DFT results

ωB97M-V/SMD//B3LYP-D4 with no outer waters predicts that [Ni(C10H12N2O8)(OH)]3− in water (octahedral, triplet, ligand bound by 2 amine N and 3 carboxyl O; ligand, in any protonation state: ethylenediaminetetraacetate) has a smallest Wiberg bond index for carboxy O atoms bound to Ni of 0.15, a largest Wiberg bond index between Ni and a carboxyl O of the ligand of 0.17, a ligand amine N–Ni Wiberg bond order of 0.16 and a Ni–hydroxido Wiberg BO of 0.25.